Simulation summary

compound  case  functional  remark  segregation energy from a substitutional site in bulk MoSi2 (negative if bound) [eV]
Al substituting for Mo at the (112)[1-10] symmetric tilt grain boundary in C11b MoSi2  substituting on the most compressed Mo site, one solute atom per 0.82 nm²  r²SCAN  not checked against measurements; the solute relaxes over 1 Å off that site  -0.79